Calculated properties

When Ba2SnTiO6 in P4/mmm, no. 123 (under biaxial strain of +4.5% in the (001) plane, other dimensions fixed) is calculated with DFT (PBE), the mean distance to the nearest neighbour is 2.253 Å and the shortest distance from Ti to its first shell of neighbours is 2.063 Å.
When NbW6MoPt4 in Pm, no. 6 (under biaxial strain of +2% in the (010) plane, other dimensions fixed) is calculated with SevenNet-l3i5 (machine-learned potential), the energy relative to the unstrained cell is 22.66 meV/atom and the mean in-plane stress, positive in tension is 10.63 GPa.
We ran PBE+D3(BJ) on ZrTiS2Se2 in P3m1, no. 156 (ε_biax = -3% in the (0001) plane) and found that its lattice constant a is 3.456 Å, its lattice constant c is 11.74 Å, its density is 4.941 g/cm³, its mean distance to the nearest neighbour is 2.507 Å, its shortest distance from Zr to its first shell of neighbours is 2.507 Å and its longest distance from Zr to its first shell of neighbours is 2.653 Å.
When ZrMoRu2N2 in P4mm is calculated with DFT (LDA), the density of states within about 0.2 eV of the Fermi level is 0.768 states/eV per atom.